{"formula": "hexagonal Ba₂LiAuAs₂", "sg": "P-6m2", "case": "+1% biaxial strain in the (10-10) plane", "xc": "r2SCAN+rVV10", "volume [Å³ per atom]": 27.3}
{"formula": "triclinic AgAlSnTeS₃", "sg": "P1", "xc": "r2SCAN", "volume [Å³ per atom]": 26.7}
{"formula": "Ti3Ni2Ga", "sg": "P4/mmm", "xc": "HISS", "volume [Å³ per atom]": 14.1}
{"formula": "FeSi-type RuSi", "sg": "P2₁3", "case": "-3% uniaxial strain along [001]", "xc": "r2SCAN", "volume [Å³ per atom]": 12.9}
{"formula": "tetragonal Cs₃RbNa₄Se₂Te₂", "sg": "I4mm", "xc": "LDA", "volume [Å³ per atom]": 33.4}
{"formula": "trigonal MgSc₂GeO₆", "sg": "P-3m1", "case": "+0.8% biaxial strain in the (0001) plane", "xc": "PBEsol", "volume [Å³ per atom]": 11.8}
{"formula": "hexagonal Ti₃Cu₄Sn₂", "sg": "P-62m", "xc": "r2SCAN+SOC", "volume [Å³ per atom]": 15.9}
{"formula": "tetragonal Mg₅S₂Te₃", "sg": "I-4m2", "xc": "PBEsol+D3(BJ)", "volume [Å³ per atom]": 27.3}
{"formula": "Cd2Zn3S3Te2", "sg": "R3m", "xc": "PET-OMAD-S (machine-learned potential)", "volume [Å³ per atom]": 24.7}
{"formula": "TiTa2W3", "sg": "P2/m", "xc": "r2SCAN+SOC", "volume [Å³ per atom]": 16.6}
{"formula": "cubic Mn₂FeSn", "sg": "F-43m", "xc": "TM", "volume [Å³ per atom]": 13.9}
{"formula": "hexagonal RbBeSb", "sg": "P-6m2", "xc": "PET-OMAD-S (machine-learned potential)", "volume [Å³ per atom]": 28.7}
{"formula": "orthorhombic HfZrCoNi", "sg": "Amm2", "xc": "r2SCAN+rVV10", "volume [Å³ per atom]": 15.8}
{"formula": "ZrSn2S2Se4", "sg": "C2/m", "xc": "rVV10", "volume [Å³ per atom]": 25.8}
{"formula": "cubic Mo₆CuAl", "sg": "Pm-3", "xc": "r2SCAN", "volume [Å³ per atom]": 14.9}
{"formula": "cubic CdPb₃S₄", "sg": "Pm-3m", "xc": "HSE06", "volume [Å³ per atom]": 25.1}
{"formula": "trigonal YAgSeS", "sg": "P3m1", "case": "-1% biaxial strain in the (0001) plane", "xc": "r2SCAN", "volume [Å³ per atom]": 24.5}
{"formula": "tetragonal Mg₃Zn₂Sn", "sg": "P4/mmm", "xc": "PET-MAD-S 1.6 (machine-learned potential)", "volume [Å³ per atom]": 19.4}
{"formula": "rhombohedral CdPSe₃", "sg": "R-3", "xc": "HSE06+D3(BJ)", "volume [Å³ per atom]": 23.4}
{"formula": "tetragonal SrLi₂SiTe₄", "sg": "I-42m", "case": "+2.4% biaxial strain in the (001) plane", "xc": "HSE06", "volume [Å³ per atom]": 30.7}
{"formula": "trigonal LiPd₂Au₉", "sg": "P-3m1", "xc": "TM", "volume [Å³ per atom]": 16.3}
{"formula": "Pt7Pd", "sg": "Fm-3m", "xc": "HSE06", "volume [Å³ per atom]": 15.1}
{"formula": "Ta5W3", "sg": "P4/mmm", "xc": "LDA", "volume [Å³ per atom]": 16.5}
{"formula": "trigonal RbKZn₂P₂", "sg": "P-3m1", "xc": "SevenNet-0 (machine-learned potential)", "volume [Å³ per atom]": 25.9}
{"formula": "tetragonal SnGeO₂", "sg": "P4mm", "case": "-1.5% biaxial strain in the (001) plane", "xc": "r2SCAN+rVV10", "volume [Å³ per atom]": 15.0}
{"formula": "orthorhombic GeSiO₄", "sg": "Cmmm", "xc": "rigid-ion Morse (force field)", "volume [Å³ per atom]": 8.9}
{"formula": "rhombohedral Cd₂Hg₂ZnSe₅", "sg": "R3m", "xc": "HSEsol", "volume [Å³ per atom]": 27.0}
{"formula": "trigonal Cd₅ZnSe₃Te₃", "sg": "P3m1", "xc": "LDA", "volume [Å³ per atom]": 28.8}
{"formula": "orthorhombic Zn₃S₂Se", "sg": "Immm", "xc": "vdW-DF3-opt2", "volume [Å³ per atom]": 17.1}
{"formula": "trigonal Ag₂ZrF₆", "sg": "P-31m", "xc": "SevenNet-l3i5 (machine-learned potential)", "volume [Å³ per atom]": 16.7}
{"formula": "hexagonal YPd₂Al₃", "sg": "P6/mmm", "xc": "r2SCAN+SOC", "volume [Å³ per atom]": 17.4}
{"formula": "rhombohedral BSe", "sg": "R-3m", "case": "+2% biaxial strain in the (0001) plane", "xc": "r2SCAN+D3(BJ)", "remark": "doubtful: two programs disagree under rev-vdW-DF2", "volume [Å³ per atom]": 16.7}